DFT results

Crystal, Space group, System, Method, Remark, Isotropic ⁷⁵As hyperfine coupling a [MHz], Axial ⁷⁵As hyperfine coupling b (A∥ = a + 2b) [MHz]
zinc-blende GaAs, F-43m, "Au on Ga's site, charge +1, spin 3/2, about C3v symmetry, nucleus: As with 3 Ga at 2.46 to 2.47 Å and 1 Au at 2.53 Å, 2.53 Å from the atom with the most spin", r2SCAN on HSE06 geometries, the ground state is unsure; the isotropic part lacks core polarization; in a test radical the isotropic part was over 25% off the all-electron value, 44.5, 32.5